Q: What does PBE give for the point defect As_Ge in PbBe2LiGe in #129 (site fraction 1/6)?
A: The cell length a is 3.958 Å, the unit-cell edge length c is 10.99 Å, the ⟨d⟩ from the doped site to its 4 NNs is 2.370 Å and the relative variation of the volume per atom is 0.896 %.